How well do first-principles methods describe tolbachite (CuCl2)?

Density
- measured: 3386 kg/m³, or 3.386 g/cm³ (298 K)
- calculated, PBE+D3(BJ): 3.456 g/cm³
- calculated, r2SCAN: 3.25 g/cm³
- calculated, rev-vdW-DF2: 3.472 g/cm³
- calculated, r2SCAN+rVV10: 3.51 g/cm³
- calculated, r2SCAN+D4: 3.44 g/cm³
- calculated, HSE06+D3: 3.52 g/cm³
- calculated, r2SCAN+D3(BJ): 3.484 g/cm³
- calculated, r2SCAN+U+rVV10: 3.52 g/cm³